AgBSe2 in C2/c was studied in WC (remark: doubtful: it includes the strain energy of another functional's geometry), where its formation energy equals -0.02 eV/atom. Within RPA@r2SCAN, AsSeBr in P63mc is found to have a formation energy of -0.31 eV/atom. NbCoSi in R-3m was studied in r2SCAN, where its formation energy equals -0.14 eV/atom. Within r2SCAN, CsHgAlCl6 in P312 is found to have a formation energy of -1.55 eV/atom. Within PBEsol, Ca3La6BC2Sn3 in C2/m is found to have a formation energy of -0.41 eV/atom. Within BEEF-vdW, BaSrCo4O8 in P-31m (remark: not the ground state; doubtful: it includes the strain energy of another functional's geometry) is found to have a formation energy of -1.49 eV/atom. Within PBEsol, H4Pb2CuO4Br2 in P4mm is found to have a formation energy of -1.05 eV/atom. Within r2SCAN+SOC, NbMoCu2Al4 in C2 is found to have a formation energy of -0.19 eV/atom.